First-principles data

Within r²SCAN, Sr2MnHfO6 (I4/m) is found to have an elastic shear modulus of 96 GPa and an elastic modulus (E) of 246 GPa.
Mn3AsH (P4/mmm) was studied in r²SCAN, where its elastic shear modulus equals 56 GPa and its elastic modulus (E) equals 139 GPa.